Calculated properties

Calculations on the fragmentation of surface-bound Ir(cyclo[C(CH2CH2)CHCHCHCH])(cod) into Ir(cod) and cyclo[C(CH2CH2)CHCHCHCH] adsorbates on iridium (100) (cod: 1,5-cyclooctadiene) with harmonic transition-state theory on rev-vdW-DF2 (remark: this method missed its lab check on barriers; close to its periodic image, so may depend on the cell's size; the barrier may be far too high, as the path may not begin at the reactant's lowest pose; no saddle, as the path falls straight to the products) yield a log10 of the reverse reaction rate per site in s⁻¹ at unit coverages and 300 °C of -2.4.

Calculations on H3PO4-mediated aqueous Si-O bond scission in Si(CH2Cl)(CH3)2-OSiH3, modelling a silylated oxide or a low-k film (3 further explicit waters, etchant at 1 mol/L, direct path with no adduct) with LC-ωPBE-D3(BJ)/SMD//B3LYP-D4 (remark: this method missed its lab check) yield a Gibbs free energy of activation ΔG‡ at 25 °C for the greatest climb from the reactants or any previously reached minimum of 102.9 kJ/mol and a log10 of the Eyring rate constant per bond (s⁻¹) at 25 °C and 1 M etchant of -5.2.

With r²SCAN, we obtain for the scandium–oxygen complex (ScSi–OC) in 4H-silicon carbide (4H polytype, charge -1, on the C site with 4 Si at 1.88 to 1.90 Å and the Si site with 4 C at 1.88 to 1.89 Å, atom: Si with 1 O at 1.67 Å and 3 C at 1.84 to 1.89 Å, 1.7 Å from the defect) a net Bader charge on Si in the ground state of 2.84 e and a change in Si Bader charge relative to the perfect crystal of 0.10 e.

Calculations on the gas-phase oxidative addition Ru(cymene) + CH3OH → RuH(cymene)(CH3O) (cymene: p-cymene) with ωB97M-V//ωB97X-D3(BJ) (ωB97X-V for some structures) yield an Eckart tunneling correction factor for the highest transition state on the singlet pathway at 100 °C of 1, an Eckart tunneling correction factor for the highest transition state on the singlet pathway at 200 °C of 1, an Eckart tunneling correction factor for the highest transition state on the singlet pathway at 300 °C of 1 and an Eckart tunneling correction factor for the highest transition state on the singlet pathway at 400 °C of 1.

Calculations on a free-standing (112) slab of tetragonal (P42/nmc) HfO2 with 8 cation layers (indexed on a 3.6 × 3.6 × 5.2 Å cell, with 3 HF taken up on each face per 36 Å² cell) with r²SCAN on r²SCAN+rVV10 geometries (remark: not checked against measurements; the bare film is only metastable; it may have no barrier to the lower form; only metastable) yield an average adsorption energy E_ads per HF molecule, referenced to the clean slab (negative if favourable) of -2.200 eV.

Calculations on substitutional C on an O site with added H near the amorphous HfO2/amorphous InGa3Zn2O8 interface (1.9 Å into the amorphous InGa3Zn2O8 from interface 1) with r²SCAN (remark: one site in one model; a metastable level in HSE06; the glass itself may hold the carrier; the same calculation in HSE06 missed its lab check) yield an ε(0/-1) − E_VBM, a-InGa3Zn2O8 of 1.55 eV.

With r²SCAN+rVV10 on rev-vdW-DF2 geometries, we obtain for an ordered monolayer of the carboxylic acid C7HF5O2 (R-COOH → RCOO* + H*, R = pentafluorophenyl, H* on a surface anion) on bare SnO2(110) in the rutile structure (2.33 molecules per nm², 1 per cell) (remark: this kind of calculation missed its lab check; sensitive to the slab's thickness; such changes were mostly too negative) a coating-induced work function change Δφ from the vacuum level shift under flat-band conditions of -1.38 eV.

With RPBE//rev-vdW-DF2, we obtain for SiHI2 adsorbed on Si-terminated CoSi2(111) precovered with 1.8 PF3 per nm² (1.12 nm² cell) (remark: the same calculation in rev-vdW-DF2 missed its lab check on clean surfaces; an adsorbed state may be short-lived) an adsorption energy difference from the bare surface (positive if weaker) of 0.11 eV.

Calculations on the vacancy–oxygen complex (VN–ON) in β-silicon nitride (P63/m, No. 176) (on the N site with 3 Si neighbours at a mean 1.73 Å and the N site with 3 Si neighbours at a mean 1.74 Å, net spin 0 μB at charge +2 and 1 μB at charge +1, in a metastable form at charge +1) with HISS (remark: one charge is never the lowest (negative U); the pair isn't bound at some charges; such values missed their lab check) yield a vertical emission energy for radiative capture of an electron by the defect in charge state +2 of 1.98 eV, an optical ionization energy (vertical) for electron detrapping from charge +1 of 3.97 eV, a vertical transition energy for radiative hole capture, initial charge state +1 of 2.65 eV and a vertical excitation energy from the VBM to the defect level, initial charge state +2 of 4.64 eV.

With r²SCAN+rVV10, we obtain for a rearranged, initially bare monoclinic ZrO2(001) surface at an adsorbed HF coverage of 2.8 nm⁻² (1.07 nm² cell) (remark: a rebuilt layer, which a real surface needn't reach) a mean Bader charge of added F bonded to 2 Zr of -0.78 e and an average F–Zr bond length of added F bonded to 2 Zr of 2.167 angstrom.

With PBEsol on r²SCAN geometries, we obtain for an indium interstitial defect (In_i) in orthorhombic dimolybdenum carbide (Pbcn, No. 60) (remark: not checked against measurements) a dissolution energy of In, referenced to bulk In of 7.78 eV.

Calculations on an O atom (neighbours In at 2.11 Å (which has 5 O), In at 2.21 Å (6 O), In at 2.36 Å (6 O), In at 2.45 Å (4 O); 3.62 Å from the defect) at an O vacancy holding one H (charge -1; as H on metal; the missing O was bonded to 1 In and 2 Ga; nearest metals Ga at 1.6 Å, In at 1.7 Å, Ga at 2.1 Å, In at 3.5 Å and In at 3.6 Å) in amorphous In-Ga-Zn oxide (In:Ga:Zn = 4:1:1) with r²SCAN (remark: not checked against measurements; a learned potential made the glass; it may ionize in a larger cell; metals trap two of the electrons, and in HSE06 such forms are almost never as stable as charge +1; without the cell's charged background, about 0.2 eV higher per unit of positive charge; with the core hole its sign may differ) yield an initial-state O 1s binding energy relative to the average for oxygen in the defect-free film of -0.09 eV and an initial-state ΔBE(O 1s) vs. the same atom without the defect of -0.27 eV.

With r²SCAN with semicore states, we obtain for a Ga atom (bonded to 4 O at 1.81 to 1.88 Å) in amorphous Ga-Zn oxide (Ga:Zn = 1:2) (defect-free, quenched sample 7) (remark: such values missed their lab check; a learned potential made the glass) a ⁷¹Ga quadrupolar coupling constant C_Q of -15.5 MHz.

With r²SCAN, we obtain for a free-standing 1.18 nm diameter [2-1-10] nanowire of trigonal Al3Pt2 (P-3m1, No. 164) (29 atoms per repeat, as Al17Pt12) a proportion of bulk bonds up to 3.09 Å long missing from the unrelaxed as-cut structure of 20 % and a ratio of undercoordinated to total atoms Nuc/N_tot for the ideal bulk truncation of 69 %.

With binary-encounter-Bethe (BEB) theory on G0W0 levels//ωB97X-D3(BJ), we obtain for gaseous GaCl(NH3) (name: amminechlorogallium) (remark: not checked against measurements) a total electron-impact ionization cross section at 10 eV of 0.273 Å², a total electron-impact ionization cross section at 12 eV of 1.09 Å², a total electron-impact ionization cross section at 15 eV of 2.72 Å², a total electron-impact ionization cross section at 20 eV of 5.10 Å², a total electron-impact ionization cross section at 30 eV of 8.11 Å² and a total electron-impact ionization cross section at 50 eV of 10.4 Å².

Calculations on a substrate-free HfO2 film with a thickness of 6 cation layers, cut parallel to the (100) plane of the polar Pca21 crystal (polar axis c, 1×2 cell, bare, doped with 1 Zr for Hf per 51 Å² cell, dopants in the outermost cation layer) with PBEsol on r²SCAN+rVV10 geometries (remark: the same calculation in r2SCAN+rVV10 missed its lab check) yield a segregation energy from the film's middle (negative if favorable) of -0.118 eV per Zr.